Computed values

At the RPBE level, S at the coincidence interface of Rh(111) with Ti(0001) (one solute atom per 1.00 nm², matched at 16:13 surface cells, rotated by 13.9°, Ti strained by 1.6% and 1.6%) (remark: the same calculation in r2SCAN missed its lab check; an idealized interface, with no sites tried inside the Ti; a lower, rearranged form isn't counted; the conductor would break within itself first) shows a Rice-Wang change in work of separation per solute atom, solute on the Ti fracture surface (negative if embrittling) of -3.42 eV.